Formula & Space group & System & Method & Remark & Result \\
\hline
4H-SiC & P63mc & Al on Si's site, 4H polytype, charge 0, spin 1/2, on the hexagonal site of Si, about C1 symmetry, nucleus: Si with 4 C at 1.86 to 1.90 Å, 4.83 Å from the atom with the most spin & HSE06 & the cell is far too small for this state; sensitive to the k-mesh; the isotropic part lacks core polarization & smallest-magnitude principal value of the ²⁹Si hyperfine tensor 8.74 MHz; intermediate-magnitude principal value of the ²⁹Si hyperfine tensor 14.0 MHz; ²⁹Si principal hyperfine coupling constant of largest magnitude 14.5 MHz \\
gas-phase dissociative electron attachment e⁻ + Pt(acac) → Pt + acac⁻ & - & acac: acetylacetonato & r2SCAN-D4//ωB97X-D3(BJ) & not checked against measurements; a ground state's spin is unsure & thermochemical threshold E$_{th}$(0 K) 0.40 eV \\